With r2SCAN-D4//ωB97X-D3(BJ), we obtain for gas-phase MoF4Cl2 fragmenting into MoF3Cl2 and atomic fluorine (remark: not checked against measurements) a bond cleavage energy at 0 K of 3.69 eV.
Calculations on gaseous AgMe (name: methylsilver) with ωB97M-V//ωB97X-D3(BJ) yield a cation relaxation energy (E_relaxed − E_neutral geometry) of -0.25 eV and an E(anion//anion) − E(anion//neutral) of -0.04 eV.
Calculations on the reaction AsH3(g) → AsH2* + H* (dissociative adsorption) at the two atoms of one dimer (bare Ge and bare Ge) on clean Ge0.875Sn0.125(001)-(2×1) surface, pseudomorphically strained to Ge (−1.9% strain) (surface cell area 2.56 nm²) with r2SCAN+rVV10 (remark: one random arrangement of the alloy) yield a transition-state interatomic distance of the As–Ge bond made in the reaction of 2.47 angstrom, a transition-state interatomic distance of the H–Ge bond made in the reaction of 2.01 angstrom, a TS bond length of the As–H bond that is cleaved of 1.69 angstrom and a lower limit of the transition-state imaginary frequency of 848 cm-1.
With DD-PBE0 on HSE06 geometries, we obtain for Fe_{Sn} in rutile tin dioxide (P42/mnm) (charge 0, spin 2, about D2h symmetry, nucleus: Sn with 6 O at 2.05 to 2.12 Å, 3.7 Å from the atom with the most spin, mean of 4 alike) (remark: the isotropic part lacks core polarization) an a_iso(¹¹⁹Sn) of -26.0 MHz and an axial component b of the tin-119 hyperfine tensor (A∥ = A_iso + 2b) of -0.86 MHz.
With r2SCAN on r2SCAN+rVV10 geometries, we obtain for an N atom (in C8H24N4Ta; bonded to 2 C and Ta; N-C 1.45 Å, N-Ta 2.05 Å) of the adsorbed product of the step Ta(NMe2)5 → Ta(NMe2)4* + NMe2* on bare amorphous InGaZnO4 (coverage 0.86 per nm²) (remark: one small patch, and a learned potential made the glass; the product may have lower forms) a N Bader charge (ground state) of -1.27 e, a Bader charge on N in the core-hole state, including the charge of the hole of -1.20 e and an increase in the adsorbate's Bader electron population with the core hole (an overestimate of the charge transfer) of 0.24.
With r2SCAN+rVV10, we obtain for the band of the skeletal bend at Si bonded to C, two O and Si (mixed with the skeletal bend at CH2 bonded to two C; the lower in wavenumber of 2 such; one mode per cell) at the reacting site after the step Si-H* + Si(nPr)(OMe)3 → Si-Si(nPr)(OMe)2* + MeOH on H–Si(100)(2×1) with one Si–H bond per dimer atom (1.2 nm² supercell) (remark: not checked against measurements; this method's intensities are noisy on Si and Ge, and weak ones by twofold or more; the product may have lower forms; less sure, as it couples to atoms that were held) an IR intensity per cell with the field normal to the surface of 0.0 km/mol.
Calculations on the reaction SiCl3N(C(CH3)(NCH(CH3)2))(CH(CH3)2)* → iPr-amd* + SiCl3* on Co/Si-terminated CoSi(100) (iPr-amd: N,N'-diisopropylacetamidinate) with optB88-vdW//rev-vdW-DF2 (remark: not checked against measurements; a lower, chelated state may have been missed) yield a reaction energy relative to isolated adsorbed species, without coadsorbate interactions of -1.95 eV.
Calculations on perovskite AgNbO3 (stress-free, space group P21/c, pseudocubic axes a ≤ b ≤ c, single domain at 0 K and fixed strain) with r2SCAN+rVV10 with PBEsol's Born charges and ε∞ (remark: this method missed its lab check; seems to include a switch that may be irreversible) yield a b-axis large-signal dielectric constant κ for a ±1 MV/cm field swing of 294, a field-induced polarization along b at 1 MV/cm of 25.91 μC cm⁻² and a volumetric capacitive energy density at 1 MV cm⁻¹ along b of 6.26 J/cm³.
With HSE06, we obtain for wurtzite-type AlN with strontium substituted on 12.5% and zirconium on 12.5% of the cation sites (no applied stress, one SQS realization with cell contents Al36Sr6Zr6N48, uniformly poled (one domain)) (remark: the same calculation in r2SCAN+rVV10 missed its lab check) a piezoelectric tensor component d33 of 8.5 pm/V, a piezoelectric tensor component d31 of -3.8 pm/V, a piezoelectric tensor component d15 of -4.1 pm/V and an effective d33,f of a film clamped by its substrate, along c of 5.35 pm/V.
With PBEsol ΔSCF on r2SCAN+rVV10 geometries, we obtain for an O atom (bonded to S, and to Hf of the surface; one of 2 alike) of intact adsorbed MeSO3H on monoclinic HfO2(-111) hydroxylated to 2.3 bridged and 2.3 terminal OH groups/nm² (adsorbate coverage of 0.76 per nm²) (remark: not checked against measurements; at best metastable, as a reacted form is lower) a ΔBE(O 1s) relative to gas-phase MeSO3H (O bonded to S) of -0.08 eV.
With RPBE//rev-vdW-DF2, we obtain for CH2CCH2 on Al-terminated RuAl(100) (remark: the same calculation in rev-vdW-DF2 missed its lab check) an adsorption energy E_ads (negative = bound) of -1.14 eV and a formation energy w.r.t. CH4(g) + H2(g) of 3.71 eV.
With rev-vdW-DF2//r2SCAN+rVV10, we obtain for the reaction O-H* + MoO2Cl2 → O-MoOCl2(OH)* on hydroxylated (-111) surface of monoclinic ZrO2, with 4.5 bridging OH groups per nm² (1.33 nm² surface unit cell) (remark: r2SCAN+rVV10 missed its lab check on barriers; includes a rearrangement of the surface) an activation energy Ea referenced to the adsorbed state of 1.11 eV.
Calculations on the etch step (*O)2Si(CH3)2 + HCl(g) → (*O)SiCl(CH3)2 + *OH (HCl breaking the Si-O back bond) on a-SiO2 with 4.1 Si-CH3 groups/nm² (1.45 nm² slab cell, reaction at the Si with starting bonds of 1.64 and 1.65 Å to O and 1.84 and 1.85 Å to C, of which the 1.65 Å one is cleaved) with r2SCAN+rVV10 (remark: may include the release of crowding strain; one patch of a glass that a learned potential made; one site of one small amorphous model) yield a ZPE correction to ΔE_rxn (product relative to separated reactants) of 0.12 eV.
Calculations on the aqueous conversion of [NbO(H2PO4)(OH)2(H2O)2] (distorted octahedral, singlet, ligand bound by 1 phosphoryl O, protonated at phosphoryl O ×2) to [NbO(H2PO4)(OH)2(H2O)] (octahedral, singlet, ligand bound by 2 phosphoryl O, protonated at phosphoryl O ×2) (balanced by liquid water; ligand, in any protonation state: phosphate) with PBE0-D3(BJ)/SMD//B3LYP-D4 with no outer waters (remark: not checked against measurements) yield a ΔG° at 25 °C of 13.4 kJ mol⁻¹.
Calculations on the conversion of [Co(H2O)6]²⁺ to the neutral complex [Co(S2O3)(H2O)5] in aqueous solution by uptake of S2O3²⁻ and loss of H2O (ligand, in any protonation state: thiosulfate) with ωB97M-V/SMD//B3LYP-D4 with no outer waters (remark: this method missed its lab check; the method's mean absolute error on like measurements is 8.1 log units) yield a log K for binding at 25 °C of 10.7 and a ΔG°_rxn(25 °C) of -60.9 kJ mol⁻¹.
Calculations on an O atom (bonded to 1 Si at 1.66 Å and 2 Ga at 1.97 to 2.29 Å; 1.1 Å into the β-Ga2O3 from the interface) in a stack of amorphous SiO2 layer on beta-Ga2O3(-201) with HSE06 ΔSCF (remark: atoms' shifts narrowly missed their lab check; one small model of the interface) yield an O 1s binding energy shift with respect to the average peak position within the β-Ga2O3 of 0.10 eV.
With r2SCAN+rVV10 on rescaled rev-vdW-DF2 geometries, we obtain for interstitial F in the subsurface of Si-terminated TaSi2(10-12) (F in its lowest-energy position at 2.15–4.3 Å depth, 1.0 atoms nm⁻²) (remark: the same calculation in rev-vdW-DF2 missed its lab check on pure metals; a host atom moved far off its site) a F absorption energy relative to gas-phase HF − ½ H2 (negative = exothermic) of 2.45 eV and a ΔE vs. F(ads) of 3.76 eV.
With scalar-relativistic LDA, we obtain for a free pair of neutral carbon and palladium atoms (ΔE = E_pair − ΣE_atom, lowest electronic state identified) (remark: not checked against measurements) an interaction energy at a separation of 0.15 Å of 9080.5 eV, an interaction energy at a separation of 0.2 Å of 5351.3 eV, an interaction energy at a separation of 0.25 Å of 3370.7 eV, an interaction energy at a separation of 0.3 Å of 2204.8 eV, an interaction energy at a separation of 0.35 Å of 1496.5 eV and an interaction energy at a separation of 0.4 Å of 1053.6 eV.
Calculations on a Br atom (bonded to Br) of intact adsorbed Br2 on (0001)-oriented β-Si3N4 with surface concentrations of 6.0 × 10¹⁴ NH2/cm² and 6.0 × 10¹⁴ NH/cm² (adsorbate coverage of 0.67 per nm²) with PBEsol ΔSCF on r2SCAN+rVV10 geometries (remark: not checked against measurements; less sure, as electrons probably drifted into a level that the hole pulls down) yield a ΔBE(Br 3d5/2) vs. Br bonded to Br in Br2(g) of -4.74 eV.
Calculations on Pb-alloyed RP Sr2TiO4 (1 Sr → Pb per 4 f.u.) (stress-free, space group Cm, the ideal Ruddlesden-Popper cell's axes a ≤ b, single domain at 0 K and fixed strain) with LDA (remark: the same calculation in r2SCAN+rVV10 missed its lab check; the cell is polar, so this may be a frozen ferroelectric's response) yield an a-axis large-signal dielectric constant κ for a ±1 MV/cm field swing of 76.8, an induced polarization along the a axis at E = 1 MV/cm of 6.71 μC cm⁻² and an a-axis stored energy density U at 1 MV/cm of 3.30 J/cm³.
With r2SCAN+rVV10//rev-vdW-DF2, we obtain for cyclo-C(C)CCHC(CC)CHCH_ads at the Ru(0001) surface (remark: the same calculation in rev-vdW-DF2 missed its lab check) a formation energy w.r.t. CH4(g) + H2(g) of 11.13 eV.
With r2SCAN+rVV10, we obtain for the P21/c monoclinic phase of Hf0.5Zr0.5O2 with Er dopants at 6.25% of cation sites and charge-neutralizing O vacancies at 1.56% of sites (εxx = εyy = 0% referred to the polar phase's (001) plane, this phase's own lowest-energy orientation, one SQS realization, Hf15Zr15Er2O63) a mean atomic charge of Er from Bader analysis of 2.20 e, a mean atomic charge of Hf from Bader analysis of 2.72 e, a mean atomic charge of Zr from Bader analysis of 2.68 e and a mean atomic charge of O from Bader analysis of -1.35 e.
Calculations on 3C-SiC:P (F-43m, [P] = 1.8×10²¹ cm⁻³, 3.7% of Si sites) (periodic charge-neutral doping, pristine r2SCAN lattice constants, SOC not included) with HSE06 on r2SCAN geometries (remark: not checked against measurements) yield an EF − EC of 0.734 eV.
With PBE0-D3(BJ)//ωB97X-D3(BJ), we obtain for the gas-phase dissociative electron attachment e⁻ + CH2FCHF2 → CHF2CHF + H⁻ (parent molecule: 1,1,2-trifluoroethane) (remark: not checked against measurements) a thermodynamic energy threshold E_thr at 0 K of 3.52 eV.